Within MS-PBEl, In₃Ag₂Co₂Sb₃ (space group P3m1) (-1.2% uniaxial strain along [1-100]) is found to have a density of electronic states g(E) within roughly 0.2 eV on either side of the Fermi level of 0.503 states/eV per atom.

Within r2SCAN+rVV10, Hf₂TaS₂Se₄ (space group P3m1) (-0.8% uniaxial strain along [0001]) is found to have a density of electronic states g(E) within roughly 0.2 eV on either side of the Fermi level of 0.290 states/eV per atom, an E_strain of 0.244 meV per atom and an axial stress under uniaxial loading (tensile positive) of -0.329 GPa.

Within LDA, LaY₂B₆ (space group R3̄m) is found to have a density of electronic states g(E) within roughly 0.2 eV on either side of the Fermi level of 0.441 states/eV per atom.

Co3Pd5 (space group P4/mmm) (-3% biaxial strain in the (001) plane) was studied in PBEsol+SOC, where its density of electronic states g(E) within roughly 0.2 eV on either side of the Fermi level equals 0.936 states/eV per atom, its highest spin magnetic moment among all atomic sites equals 1.932 μ_B and its max. abs. orbital moment on a single atom equals 0.097 μ_B.

Within PBEsol, A15 Cr₃Rh is found to have a density of electronic states g(E) within roughly 0.2 eV on either side of the Fermi level of 1.583 states/eV per atom.

Within BEEF-vdW, ZnAsP (space group C2) (remark: doubtful) is found to have a density of electronic states g(E) within roughly 0.2 eV on either side of the Fermi level of 0.206 states/eV per atom.

Within LDA, Co4PdCu (space group P-6) is found to have a density of electronic states g(E) within roughly 0.2 eV on either side of the Fermi level of 0.927 states/eV per atom, a spin polarization near the Fermi level of -68.68 %, an isotropic shear modulus μ (Hill approximation) of 92.35 GPa, a VRH Young's modulus of 245.9 GPa, a C11 of 377.3 GPa and a C12 of 201.8 GPa.

Ir₇Sn (space group Fm3̄m) (+0.8% uniaxial strain along [110]) was studied in HSE06, where its density of electronic states g(E) within roughly 0.2 eV on either side of the Fermi level equals 0.510 states/eV per atom.